First-principles data

crystal	functional	form. energy w.r.t. the atom in c-Si [eV]
silicon atom jump along Si(0)–Si(II)–O at entry 30 (2.35 Å Si–Si bond, 144° Si–O–Si angle) of a rough interface between Si(001) and SiO2	HSE06 (CP2K, on a learned potential's structure, auxiliary basis: admm-tz2p)	5.04